Computed values

Compound & System & Method & Remark & Bader charge of the Ga atom [e] & Σq_Bader over the ligands [e] & Outward movement of the Ga atom [Å] & Shortest bond length between the Ga atom and the surface [Å] & Number of surface atoms still bonded to the Ga atom \\
\hline
bare beta-Ga$_{2}$O$_{3}$(010) & top Ga atom (originally bonded to 3 O) carrying 2 CF3COO (the surface has 2 H on its O atoms), 1.37 nm² surface cell & r²SCAN+rVV10 & a state may be metastable; the surface is metastable, as it has a lower form & 1.97 & -1.42 & 0.28 & 1.78 & 2 \\